non-crystalline Si3N4 with 4.3 surface NH2 and 4.3 surface NH per square nanometer, reaction RuO4 → RuO4* (in which the surface's Si-N bond parts) at a full inhibitor layer of benzotriazole (bound by benzotriazole + NH2* → C6H4N3* + NH3; 3.4 per nm²), A = 1.16 nm², P = 10 Pa by transition-state theory on rev-vdW-DF2//r2SCAN+rVV10 (remark: not checked against measurements; a structure isn't fully relaxed; from a constrained structure, not a true saddle; its edge-sharing tetrahedra may be unusually reactive; one patch of a glass that a learned potential made; the final products' energy is unknown; the slab has a lower form; with estimated vibrations) => log10 of the net rate per site in s⁻¹ at 150 °C, for this reaction in the absence of competing ones -35.4, log10 of the net rate per site in s⁻¹ at 250 °C, for this reaction in the absence of competing ones -28.5, log10 of the net rate per site in s⁻¹ at 350 °C, for this reaction in the absence of competing ones -23.8
clean (100)-oriented TiN surface, reaction MoF6 → MoF6* (between the inhibitors) at a full inhibitor layer of butanal (bound by butanal → C4H7O* + ½ H2; 5.6 per nm²), less one molecule per cell,, A = 1.78 nm², P = 10 Pa by transition-state theory on rev-vdW-DF2//r2SCAN+rVV10 (remark: not checked against measurements; a lower path may exist; from a constrained structure, not a true saddle; the top may be a constrained point on the way into the layer; with estimated vibrations) => log10 of the net rate per site in s⁻¹ at 250 °C, for this reaction in the absence of competing ones -3.9, log10 of the net rate per site in s⁻¹ at 400 °C, for this reaction in the absence of competing ones -0.9, log10 of the net rate per site in s⁻¹ at 550 °C, for this reaction in the absence of competing ones -0.7
Cu (111), bare, reaction [C2H5O]* + Hf(NMe2)4 → NMe2* + [C2H5O]Hf(NMe2)3 (Hf(NMe2)4 = tetrakis(dimethylamido)hafnium) at a full inhibitor layer of ethanol (bound by EtOH → C2H5O* + ½ H2; 4.7 per nm²), less one molecule per cell,, A = 1.48 nm², P = 10 Pa by transition-state theory on r2SCAN+rVV10 (remark: not checked against measurements; from a constrained structure, not a true saddle; the top may be a constrained point on the way into the layer; with estimated vibrations) => log10 of the net rate per site in s⁻¹ at 150 °C, for this reaction in the absence of competing ones -2.7, log10 of the net rate per site in s⁻¹ at 250 °C, for this reaction in the absence of competing ones -3.2, log10 of the net rate per site in s⁻¹ at 350 °C, for this reaction in the absence of competing ones -3.5
Ru (0001), bare, reaction CH3O3S* + H2 → MeSO3H + H* at a full inhibitor layer of methanesulfonic acid (bound by MeSO3H → CH3SO3* + ½ H2; 5.7 per nm²), A = 1.57 nm², P = 10 Pa by transition-state theory on rev-vdW-DF2//r2SCAN+rVV10 (remark: r2SCAN+rVV10 missed its lab check on layers' densities and losses; a higher saddle may lie on the way; the loss may only thin the layer; the reference surface relaxed to a lower form) => log10 of the net rate per site in s⁻¹ at 150 °C, for this reaction in the absence of competing ones -11.4, log10 of the net rate per site in s⁻¹ at 250 °C, for this reaction in the absence of competing ones -7.5, log10 of the net rate per site in s⁻¹ at 350 °C, for this reaction in the absence of competing ones -4.9, log10 of the net rate per site in s⁻¹ at 450 °C, for this reaction in the absence of competing ones -3.2
a-HfO2 slab with 6.7 surface OH per nm², reaction O-H* + MoO2Cl2 → O-MoO2Cl* + HCl at a full inhibitor layer of (dimethylamino)trimethylsilane (bound by SiMe3(NMe2) + H* → SiC3H9* + C2H7N; 2.5 per nm²), A = 1.19 nm², P = 10 Pa by transition-state theory on HSE06-D3(BJ)//r2SCAN+rVV10 (remark: not checked against measurements; an unconfirmed saddle; one patch of a glass that a learned potential made; with estimated vibrations) => log10 of the net rate per site in s⁻¹ at 250 °C, for this reaction in the absence of competing ones 4.0, log10 of the net rate per site in s⁻¹ at 400 °C, for this reaction in the absence of competing ones 3.4, log10 of the net rate per site in s⁻¹ at 550 °C, for this reaction in the absence of competing ones 2.7
amorphous SiO2 with 4.1 OH per nm², reaction O-H* + RuCp2 → O-Ru(C5H5)* + CpH (RuCp2 = bis(cyclopentadienyl)ruthenium) at a full inhibitor layer of acetic acid (bound by AcOH + OH* → C2H3O2* + H2O; 3.4 per nm²), less one molecule per cell,, 1.45 nm² cell, gas at 10 Pa by transition-state theory on ωB97M-V//r2SCAN+rVV10 (remark: not checked against measurements; one patch of a glass that a learned potential made; the slab has a lower form; with estimated vibrations) => log10 of the net rate per site in s⁻¹ at 150 °C, for this reaction in the absence of competing ones -24.2, log10 of the net rate per site in s⁻¹ at 250 °C, for this reaction in the absence of competing ones -19.8, log10 of the net rate per site in s⁻¹ at 350 °C, for this reaction in the absence of competing ones -16.7
O-precovered Mo(110) (θ = 0.5 ML, threefold hollows, 2×1 structure), reaction Ru(dmbd)(CO)3 → C9H9O3Ru* + H* (by C-H scission, on the surface's metal atoms; Ru(dmbd)(CO)3 = tricarbonyl(2,3-dimethylbutadiene)ruthenium), A = 1.12 nm², P = 10 Pa by transition-state theory on rev-vdW-DF2//r2SCAN+rVV10 (remark: this method missed its lab check on sticking probabilities; assumes that the H is carried off; includes a rearrangement of the surface; with estimated vibrations) => log10 of the net rate per site in s⁻¹ at 150 °C, for this reaction in the absence of competing ones -8.4, log10 of the net rate per site in s⁻¹ at 250 °C, for this reaction in the absence of competing ones -4.3, log10 of the net rate per site in s⁻¹ at 350 °C, for this reaction in the absence of competing ones -2.7, log10 of the net rate per site in s⁻¹ at 450 °C, for this reaction in the absence of competing ones -2.8
W (110), bare, reaction HfCp(NMe2)3 → C11H22HfN3* + H* (by C-H scission; HfCp(NMe2)3 = (cyclopentadienyl)tris(dimethylamido)hafnium) at a full inhibitor layer of 2,2,6,6-tetramethyl-3,5-heptanedione (enol) (bound by Hthd → C11H19O2* + ½ H2; 1.3 per nm²), A = 1.48 nm², P = 10 Pa by transition-state theory on rev-vdW-DF2//r2SCAN+rVV10 (remark: not checked against measurements; a product has no bond to the surface, and might desorb; assumes that the H is carried off; with estimated vibrations) => log10 of the net rate per site in s⁻¹ at 150 °C, for this reaction in the absence of competing ones -11.4, log10 of the net rate per site in s⁻¹ at 250 °C, for this reaction in the absence of competing ones -10.6, log10 of the net rate per site in s⁻¹ at 350 °C, for this reaction in the absence of competing ones -10.0
a-Al2O3 slab with 7.2 surface OH per nm², reaction OH* + PhCOOH → C7H5O2* + H2O (PhCOOH = benzoic acid), A = 1.11 nm², P = 10 Pa by transition-state theory on HSE06-D3(BJ)//r2SCAN+rVV10 (remark: r2SCAN+rVV10 missed its lab check on sticking probabilities; a lower path may exist; an unconfirmed saddle; includes a surface proton's move; one patch of a glass that a learned potential made; other bonds change too; the slab has a lower form; with estimated vibrations) => log10 of the net rate per site in s⁻¹ at 150 °C, for this reaction in the absence of competing ones 4.4, log10 of the net rate per site in s⁻¹ at 250 °C, for this reaction in the absence of competing ones 4.3, log10 of the net rate per site in s⁻¹ at 350 °C, for this reaction in the absence of competing ones 4.3, log10 of the net rate per site in s⁻¹ at 450 °C, for this reaction in the absence of competing ones 4.2
amorphous MoO3 with 4.1 OH per nm² (a model of molybdenum's native oxide), reaction HfCp2Cl2 → Hf(C5H5)2Cl* + Cl* (HfCp2Cl2 = dichlorobis(cyclopentadienyl)hafnium), 1.46 nm² cell, gas at 10 Pa by transition-state theory on HSE06-D3(BJ)//r2SCAN+rVV10 (remark: r2SCAN+rVV10 missed its lab check on sticking probabilities; a higher saddle may lie on the way; no saddle was found; one patch of a glass that a learned potential made; the product can fall back, so it assumes a further step that takes 1 s; with estimated vibrations) => log10 of the net rate per site in s⁻¹ at 150 °C, for this reaction in the absence of competing ones 1.2, log10 of the net rate per site in s⁻¹ at 250 °C, for this reaction in the absence of competing ones -1.8, log10 of the net rate per site in s⁻¹ at 350 °C, for this reaction in the absence of competing ones -3.8, log10 of the net rate per site in s⁻¹ at 450 °C, for this reaction in the absence of competing ones -5.3
hydroxylated m-ZrO2(-111) slab carrying 4.5 bridging OH per nm², reaction O-H* + HfCl4 → O-HfCl3* + HCl at a full inhibitor layer of bis(dimethylamino)dimethylsilane (bound by SiMe2(NMe2)2 + H* → SiC4H12N* + C2H7N; 2.3 per nm²), less one molecule per cell,, A = 1.33 nm², P = 10 Pa by transition-state theory on HSE06-D3(BJ)//r2SCAN+rVV10 (remark: not checked against measurements; with estimated vibrations) => log10 of the net rate per site in s⁻¹ at 150 °C, for this reaction in the absence of competing ones 0.2, log10 of the net rate per site in s⁻¹ at 250 °C, for this reaction in the absence of competing ones 2.7, log10 of the net rate per site in s⁻¹ at 350 °C, for this reaction in the absence of competing ones 3.9
a-Ta2O5 slab with 4.7 surface OH per nm², reaction MoO2Br2 → MoO2Br* + Br*, A = 1.27 nm², P = 10 Pa by transition-state theory on optB88-vdW//r2SCAN+rVV10 (remark: r2SCAN+rVV10 missed its lab check on sticking probabilities; a higher saddle may lie on the way; includes a surface proton's move; one patch of a glass that a learned potential made; other bonds change too; the product can fall back, so it assumes a further step that takes 1 s; the saddle may be that of another motion; the slab has a lower form; with estimated vibrations) => log10 of the net rate per site in s⁻¹ at 150 °C, for this reaction in the absence of competing ones 4.2, log10 of the net rate per site in s⁻¹ at 250 °C, for this reaction in the absence of competing ones 3.9, log10 of the net rate per site in s⁻¹ at 350 °C, for this reaction in the absence of competing ones 1.3, log10 of the net rate per site in s⁻¹ at 450 °C, for this reaction in the absence of competing ones -0.9
bare C54-TiSi2(001), reaction RuCp2 → C10H9Ru* + H* (by C-H scission, with further changes of bonds; RuCp2 = bis(cyclopentadienyl)ruthenium), 1.57 nm² cell, gas at 10 Pa by transition-state theory on optB88-vdW//r2SCAN+rVV10 (remark: r2SCAN+rVV10 missed its lab check on sticking probabilities; a higher saddle may lie on the way; includes a rearrangement of the surface; other bonds change too; the adsorbed molecule has a nearly broken bond; the slab has a lower form) => log10 of the net rate per site in s⁻¹ at 150 °C, for this reaction in the absence of competing ones 4.2, log10 of the net rate per site in s⁻¹ at 250 °C, for this reaction in the absence of competing ones 4.2, log10 of the net rate per site in s⁻¹ at 350 °C, for this reaction in the absence of competing ones 4.1, log10 of the net rate per site in s⁻¹ at 450 °C, for this reaction in the absence of competing ones 4.1